cobalt substituting for nickel at the Σ9 (221)[1-10] symmetric tilt grain boundary in CsCl-type NiAl, area per solute atom of 0.74 nm²
functional: RPBE
remark: not checked against measurements
segregation energy from a substitutional site in bulk NiAl (negative if bound) (most stable site): 0.06 eV